Calculated properties

With r²SCAN, we obtain for the (11-20) surface plane of ScAgGe in P-6m2, hexagonal (6.5 Å film) an electron work function of 4.2 eV.